Au⁻ + PH3 channel in DEA to Au(PH3) in the gas phase
functional: PBE0-D3(BJ)//ωB97X-D3(BJ)
remark: not checked against measurements
thermochemical threshold energy at 0 K: -1.13 eV

gas-phase dissociative electron attachment e⁻ + WCpH2 → WCpH⁻ + H
functional: r2SCAN-D4//ωB97X-D3(BJ)
remark: not checked against measurements; a ground state's spin is unsure
thermochemical threshold energy at 0 K: 2.26 eV

gas-phase dissociative ionization e⁻ + Hf(OMe)3(SMe) → Hf(OMe)2(SMe) + OCH3⁺ (rearranged) + 2 e⁻
functional: PBE0-D3(BJ)//ωB97X-D3(BJ)
remark: not checked against measurements
thermochemical threshold energy at 0 K: 12.35 eV

gas-phase ion-pair formation e⁻ + Sb(SiMe3) → Sb⁻ + SiMe3⁺ + e⁻
functional: ωB97M-V//ωB97X-D3(BJ)
remark: not checked against measurements
thermochemical threshold energy at 0 K: 7.37 eV

the gas-phase dissociative ionization e⁻ + SO2F → SO2 + F⁺ + 2 e⁻
functional: CCSD(T)//ωB97X-D3(BJ)
remark: not checked against measurements
thermochemical threshold energy at 0 K: 19.03 eV

the gas-phase dissociative ionization e⁻ + HfCl(OMe)3 → Hf(OMe)3 + Cl⁺ + 2 e⁻
functional: r2SCAN-D4//ωB97X-D3(BJ)
remark: not checked against measurements
thermochemical threshold energy at 0 K: 18.41 eV

the gas-phase dissociative electron attachment e⁻ + ZrCl3I → ZrCl2I + Cl⁻
functional: B2GP-PLYP-D3(BJ)//ωB97X-D3(BJ)
remark: not checked against measurements
thermochemical threshold energy at 0 K: 1.43 eV

gas-phase dissociative ionization e⁻ + MoCp(OMe) → Mo(OMe) + Cp⁺ + 2 e⁻
functional: B2GP-PLYP-D3(BJ)//ωB97X-D3(BJ)
remark: not checked against measurements
thermochemical threshold energy at 0 K: 12.66 eV

dissociative ionization of gas-phase IrH(CO) by electron impact to give Ir(CO)⁺ + H + 2e⁻
functional: r2SCAN-D4//ωB97X-D3(BJ)
remark: not checked against measurements; includes a large, rough spin-orbit shift
thermochemical threshold energy at 0 K: 11.53 eV

dissociative electron attachment to gas-phase CF2ICF2I yielding I⁻ and CF2ICF2, parent molecule: tetrafluoro-1,2-diiodoethane
functional: PBE0-D3(BJ)//ωB97X-D3(BJ)
remark: not checked against measurements
thermochemical threshold energy at 0 K: -0.91 eV

ionizing collision of an electron with a free RuH2Cl2 molecule producing RuHCl2 + H⁺ + 2e
functional: B2GP-PLYP-D3(BJ)//ωB97X-D3(BJ)
remark: not checked against measurements
thermochemical threshold energy at 0 K: 16.01 eV

formation of rearranged ZrCl2(NSi2H6)⁻ and neutral Cl by DEA to ZrCl3(NSi2H6) in the gas phase
functional: ωB97M-V//ωB97X-D3(BJ)
remark: not checked against measurements
thermochemical threshold energy at 0 K: 3.62 eV

gas-phase dissociative ionization e⁻ + AlMe3(thf) → AlMe3 + THF⁺ + 2 e⁻, thf: tetrahydrofuran
functional: r2SCAN-D4//ωB97X-D3(BJ)
remark: not checked against measurements
thermochemical threshold energy at 0 K: 9.89 eV

gas-phase dissociative electron attachment e⁻ + SnEt2Cl2 → SnEtCl2 + C2H5⁻
functional: r2SCAN-D4//ωB97X-D3(BJ)
remark: not checked against measurements
thermochemical threshold energy at 0 K: 2.79 eV

gas-phase EI fragmentation pathway PCl2(SH) + e⁻ → [PCl2]⁺ + SH + 2e⁻
functional: PBE0-D3(BJ)//ωB97X-D3(BJ)
remark: not checked against measurements
thermochemical threshold energy at 0 K: 11.31 eV

gas-phase dissociative ionization e⁻ + GeH2(NMe2)2 → GeH(NMe2)2⁺ + H + 2 e⁻
functional: r2SCAN-D4//ωB97X-D3(BJ)
remark: not checked against measurements
thermochemical threshold energy at 0 K: 9.16 eV